Simulation summary

## clean, unfunctionalized surface of amorphous Al2O3, bis(ethylcyclopentadienyl)ruthenium adsorbed on a full inhibitor layer of aniline (bound by aniline → C6H6N* + H*; 2.7 per nm²), 1.11 nm² periodic slab model
r2SCAN+rVV10 results
remark: one patch of a glass that a learned potential made
shortest H–Al distance between the molecule and the surface (H in the molecule, Al in the surface): 2.79 Å
Ru height of the precursor above the pristine layer's top heavy atom: -1.1 Å
Bader net charge of the adsorbate: -0.03 e